Computed values

According to OrbMol (a learned potential, on PBE0 structures), H3Si-OH bond activation by insertion of SiCl(SiH3) has a binding energy of the complex of 61.58 kJ/mol, an insertion barrier of -23.98 kJ/mol and a reaction energy of -192.27 kJ/mol.
At the OrbMol (a learned potential, on PBE0 structures) level, H3Ge-NH2 bond activation by insertion of Si(OH)(NH2) shows a binding energy of the complex of 27.78 kJ/mol, an insertion barrier of 17.58 kJ/mol and a reaction energy of -188.93 kJ/mol.
According to HSE06 (Psi4), H3Ge-OH bond activation by insertion of AlH has a binding energy of the complex of 57.69 kJ/mol, an insertion barrier of -40.74 kJ/mol and a reaction energy of -262.85 kJ/mol.
According to ωB97M-V (PySCF), SiH(SH) insertion into H3Sn-I has a binding energy of the complex of 26.44 kJ/mol, an insertion barrier of 0.60 kJ/mol and a reaction energy of -152.53 kJ/mol.
At the OrbMol (a learned potential, on PBE0 structures) level, H3Si-NH2 bond activation by insertion of AlF shows a binding energy of the complex of 27.54 kJ/mol, an insertion barrier of 84.81 kJ/mol and a reaction energy of -95.95 kJ/mol.
According to HSE06 (PySCF), H3Si-NH2 bond activation by insertion of AlCl has a binding energy of the complex of 29.43 kJ/mol, an insertion barrier of 51.55 kJ/mol and a reaction energy of -122.51 kJ/mol.
At the HSE06 (PySCF) level, H3Sn-PH2 bond activation by insertion of AlF shows a binding energy of the complex of 9.75 kJ/mol, an insertion barrier of 54.41 kJ/mol and a reaction energy of -107.24 kJ/mol.
At the r²SCAN (PySCF) level, H3SiH2Si-AsH2 bond activation by insertion of AlH shows a binding energy of the complex of 33.47 kJ/mol, an insertion barrier of 1.27 kJ/mol and a reaction energy of -173.24 kJ/mol.
According to OrbMol (a learned potential, on PBE0 structures), H3Si-SH bond activation by insertion of AlBr has a binding energy of the complex of 21.36 kJ/mol, an insertion barrier of 84.95 kJ/mol and a reaction energy of -116.88 kJ/mol.
At the OrbMol (a learned potential, on PBE0 structures) level, H3Ge-NH2 bond activation by insertion of SiF(OH) shows a binding energy of the complex of 53.52 kJ/mol, an insertion barrier of 10.57 kJ/mol and a reaction energy of -195.39 kJ/mol.
According to r²SCAN (PySCF), H3Si-NH2 bond activation by insertion of AlH has a binding energy of the complex of 65.14 kJ/mol, an insertion barrier of -1.18 kJ/mol and a reaction energy of -194.97 kJ/mol.
At the OrbMol (a learned potential, on PBE0 structures) level, SnHF insertion into H3Si-F shows a binding energy of the complex of 34.92 kJ/mol, an insertion barrier of 109.67 kJ/mol and a reaction energy of 24.59 kJ/mol.